Computed values

1. InAuCuSb (P3m1), (11-20) surface, 6.5 Å film: DFT (PBE) work function 4.56 eV